DFT results

Crystal, System, Method, Remark, "Core-level Hf 4f7/2 binding energy (from the vacuum level of the adsorbate-free surface, calibrated to one measured line) [eV]"
hydroxylated monoclinic HfO2 (-111) facet with 2.3 terminal OH and 2.3 μ-OH groups per nm², "surface Hf atom (bonded to 5 O, and to S of the adsorbate; 1.6 Å below the adsorbate-free surface's top heavy atom) beside adsorbed atomic S, coverage 0.76 per nm²", HSE06 ΔSCF on r2SCAN+rVV10 geometries, "its lab check passed, but had no case like this; its calibration, in a metal, may not carry over; a bond of the surface opens; less sure for a transition metal in a compound", 21.32